{"compound": "tetragonal Al2NiIr2MnZr2", "space_group": "#115", "method": "PBEsol+SOC", "density of states within about 0.2 eV of the Fermi level [states/eV per atom]": 0.531}
{"compound": "Ti6RuGa2", "space_group": "P-62m", "method": "r2SCAN", "density of states within about 0.2 eV of the Fermi level [states/eV per atom]": 1.118}